| Formula | Symmetry | Functional | Result |
|---|---|---|---|
| Cd2 Ga1 Na1 Te4 | I-42m | r2SCAN+rVV10 | 4d-projected electron count per Cd site in the occupied bands 10; barycentre of the filled part of the Cd 4d band referenced to the valence band edge Ev -8.27 eV; 4s-projected electron count per Ga site in the occupied bands 1.1; barycentre of the filled part of the Ga 4s band referenced to the valence band edge Ev -6.97 eV; 4p-projected electron count per Ga site in the occupied bands 1.9; 5s-projected electron count per Te site in the occupied bands 1.8 |
| Am1 Na1 O4 Ti1 | P21/m | r²SCAN | total spin moment (SOC included) 5.84 μB per formula unit |
| Ga6 Hf10 N1 | P-31m | r²SCAN | mean atomic volume 18.2 Å^3/atom |
| Ag2MgGeS4 | I-4 | GW (G0W0@r2SCAN) | computed Eg^dir 2.64 eV; quasiparticle weight at the valence band maximum 0.76; Z factor at the conduction band edge 0.80; computed electronic band gap Eg with SOC included 2.63 eV; computed SOC-corrected minimum direct gap 2.63 eV |
| Pd1 Y3 Zn3 | Imm2 | r²SCAN | 4d-projected electron count per Y site in the occupied bands 2.3; centre of gravity of the occupied Y 4d states with respect to the Fermi energy -1.74 eV; 4d-projected electron count per Pd site in the occupied bands 9.4; centre of gravity of the occupied Pd 4d states with respect to the Fermi energy -3.46 eV; 3d-projected electron count per Zn site in the occupied bands 9.9; centre of gravity of the occupied Zn 3d states with respect to the Fermi energy -7.28 eV |
| CuPdO2 | Pmna | r2SCAN+U | copper electric field gradient (Vzz) -8.24 ×10²¹ V/m²; ηQ(Cu) 0.18; unsigned quadrupole coupling constant (QCC) of Cu 43.8 MHz; highest NQR transition frequency for Cu 22.0 MHz; oxygen electric field gradient (Vzz) 2.90 ×10²¹ V/m²; ηQ(O) 0.48 |
| C16H10O6 | P21/c | r2SCAN+rVV10 shifted to the HSE06 gap | long-wavelength refractive index 1.78; ε∞ 3.18; n at 589 nm 1.83; double refraction at long wavelengths 0.344; optical birefringence at 589 nm 0.382; Abbe no. 22 |
| Ge2 Ir1 Ni1 Y1 | I-4m2 | r²SCAN | ΔEf -0.73 eV per atom |
| O6 Ru1 Sr2 Ti1 | Fm-3m | r²SCAN | magnetic polarization J 0.19 T; Fermi-level spin polarization -100 % |
| CsVSe2S | P-1 | r2SCAN+rVV10 | mean atomic volume 28.6 Å^3/atom |
| Cs2 Mn1 Na1 O4 | P21/m | r2SCAN+U | manganese site moment 1.54 μB |
| Ag1 Au2 Sn4 | C2/m | r²SCAN | lightness (L*) 90; a* (CIELAB colour) -1; CIE 1976 b* coordinate 0.00; chroma C* 1 |
| B1 Mg2 Nb1 O6 | Pnma | r²SCAN | energy above the hull (EAH) 1 meV/atom; cohesive energy of the solid 6.25 eV per atom; crystallographic density Dx 4.16 g cm⁻³ |
| LaAgZn3 | Cmcm | r²SCAN | lanthanum electric field gradient (Vzz) 2.50 ×10²¹ V/m²; ηQ(La) 0.65; unsigned quadrupole coupling constant (QCC) of La 12.5 MHz; highest NQR transition frequency for La 2.55 MHz; silver electric field gradient (Vzz) 5.60 ×10²¹ V/m²; ηQ(Ag) 0.40 |
| Mg30 Ni1 O32 V1 | P4/mmm | r2SCAN+U | G 133 GPa; Young's modulus E 317 GPa; Poisson's coefficient ν 0.19; crystallographic density Dx 3.76 g cm⁻³; bulk modulus B 169 GPa; universal elastic anisotropy index 0.11 |
| F7 O5 V4 | P1 | r2SCAN+U | density of states effective mass for electrons 5.8 mₑ; NC (300 K) 3.5e+20 cm^-3; spacing of the two lowest conduction bands in the spin channel of the CBM 0.10 eV; effective mass of holes 23 mₑ; effective hole mass for density of states calculations 17 mₑ; effective valence band density of states (300 K) 1.8e+21 cm^-3 |